Computed values

| Compound | Symmetry | Functional | Remark | Formation energy [eV/atom] |
|---|---|---|---|---|
| NbCoGe | P6_3mc | PBEsol | - | -0.51 |
| Ge5Si | P21/m | r2SCAN | - | 0.01 |
| ordered Rb0.8K0.2H | R-3m | SCAN | doubtful: it includes the strain energy of another functional's geometry | -0.27 |
| Ba2MgAl2As4 | C2/m | r2SCAN+rVV10 | - | -1.01 |
| ZrBi | P4/nmm | r2SCAN | - | -0.43 |
| Rh3Ni4 | I4/mmm | r2SCAN+rVV10 | doubtful: it includes the strain energy of another functional's geometry | 0.04 |
| Nb2MoAl | Ama2 | PBEsol | - | -0.21 |
| ScZrCoGe2 | C2/m | HSE06 | - | -0.72 |